DFT results

* Cu2AuAl [Fm-3m]: DFT-PBEsol lowest optical phonon at the zone centre (negative if imaginary) 153.7 cm⁻¹